We ran r²SCAN+U on tetragonal Pt₂TiO₆ in P4₂/mnm and found that its mean linear thermal expansion at 300 K in the full quasi-harmonic approximation by r2SCAN+U is 3.3 10⁻⁶/K, its share of the positive part of the expansion at 300 K that modes with a negative Grüneisen parameter cancel, by r2SCAN+U is 10 % and its ratio of the lattice thermal conductivity to the linear expansion at 300 K in r2SCAN+U is 9.15 MW/m. We ran r²SCAN+U on CaMn3O4 in Pm-3m and found that its mean linear thermal expansion at 300 K in the full quasi-harmonic approximation by r2SCAN+U is 16.4 10⁻⁶/K and its share of the positive part of the expansion at 300 K that modes with a negative Grüneisen parameter cancel, by r2SCAN+U is 0.00 %.